Simulation summary

Compound; Case; Method; Smallest bond length between C of the adsorbate and Mo of the surface [Å]; Smallest bond length between O of the adsorbate and Mo of the surface [Å]; Carbon–hydrogen bond length in the adsorbate [Å]; Carbon–oxygen bond length in the adsorbate [Å]; Oxygen–hydrogen bond length in the adsorbate [Å]
CHOH(ads) on PhEt/Mo(321) (PhEt coverage 1.2 nm⁻²); 1.67 nm² cell, PhEt: ethylbenzene; rev-vdW-DF2; 2.08; 2.32; 1.10; 1.45; 0.99